ZnPtAs2 (R3m) by GGA-PBE => density 7.527 g/cc, mean nearest-neighbour distance 2.427 Å, a 4.084 Å, c 18.80 Å, ⟨dNN⟩ (Zn site, 4-fold coordination) 2.476 Å
SnSSe (P3m1), P3m1 order with 40% unlike pairs by r²SCAN+D3(BJ) => density 5.169 g/cc, mean nearest-neighbour distance 2.627 Å, a 3.743 Å, c 30.41 Å